DFT results

Calculations on hexagonal IrSr3N3 (0001) in P63/m, no. 176 (10.5 Å film) with r2SCAN+D3(BJ) yield a workfunction of 2.8 eV.